First-principles data

According to r²SCAN, a neutral Bi vacancy defect (site 1 of 2) in Pd₃Bi (Pmma, no. 51) (supercell of 32 atoms) has a density of states within about 0.4 eV of the Fermi level of 0.551 states/eV per atom.